When bulk Co3Si (phase not stated) is measured, the band gap is 0 eV (metallic, no gap). DFT-LDA gives the (0 1 0) orthorhombic Co₃Si surface (#63) (3.7 Å film) a theoretical band-gap energy of 0.0 eV.
HSE06 hybrid DFT gives the (10-10) surface of PdTl2F6 (P-3m1) (10.2 Å film) a theoretical band-gap energy of 3.7 eV.
HISS predicts that the (112̄0) trigonal ordered Cs₀.₅Rb₀.₅ZnP surface (#164) (4.1 Å film) has a theoretical band-gap energy of 2.0 eV.
HSE06 hybrid DFT gives MgCu2Se2 (R-3m) a theoretical band-gap energy of 1.3 eV.
HSE03 gives monoclinic SnIn₂Au₃ (#11) a theoretical band-gap energy of 0.0 eV.
HSE06 hybrid DFT gives the (1 0 0) tetragonal InAg₃Ca surface (#107) (4.1 Å film) a theoretical band-gap energy of 0.0 eV.
Experimentally, bulk Rh3Ti (Pm-3m) has a band gap of 0 eV (a metal, no gap). DFT (PBEsol) gives the (1 1 1) L12 Rh₃Ti surface (6.6 Å film) a theoretical band-gap energy of 0.0 eV.
HSE06 hybrid DFT predicts that monoclinic Zn₂CdS₃ (#8) has a theoretical band-gap energy of 2.7 eV.